Computed values

When TiO<sub>2</sub> in the rutile structure with Nd on 1 of the Ti sites and F on 1 of the O sites in 8 formula units (minimum-energy configuration among those examined, no residual stress, sp. gr. P1, rutile parent-cell axes (a ≤ b)) is calculated with DFT-LDA (remark: the same calculation in r2SCAN+rVV10 missed its lab check; the rutile cell is partly reconstructed; the cell is polar, so this may be a frozen ferroelectric's response; undoped rutile TiO2 comes out much too soft), the a-axis soft-mode frequency is 226 cm^-1, the frequency of the soft mode polarized along b is 226 cm^-1, the soft-mode wavenumber along c is 121 cm^-1, the soft-mode fraction of the ionic dielectric constant along a is 0.17, the fraction of the b-axis ionic permittivity due to the soft mode is 0.18 and the soft-mode fraction of the ionic dielectric constant along c is 0.11.
We ran GGA-PBEsol on TiO<sub>2</sub> in the rutile structure with Y on 2 of the Ti sites and F on 2 of the O sites in 8 formula units (minimum-energy configuration among those examined, no residual stress, sp. gr. P1, rutile parent-cell axes (a ≤ b)) (remark: the same calculation in r2SCAN+rVV10 missed its lab check; the rutile cell is partly reconstructed; undoped rutile TiO2 comes out much too soft) and found that its a-axis soft-mode frequency is 205 cm^-1, its frequency of the soft mode polarized along b is 205 cm^-1, its soft-mode wavenumber along c is 144 cm^-1, its soft-mode fraction of the ionic dielectric constant along a is 0.10, its fraction of the b-axis ionic permittivity due to the soft mode is 0.13 and its soft-mode fraction of the ionic dielectric constant along c is 0.29.